## non-crystalline InGaZnO4, O atom (bonded to 1 In and 2 Ga at 1.81 to 2.06 Å), no defects, quench #4
r²SCAN results
remark: such values missed their lab check; a learned potential made the glass
electric quadrupole coupling constant C_Q of the O-17 nucleus: 5.23 MHz
quadrupolar asymmetry: 0.13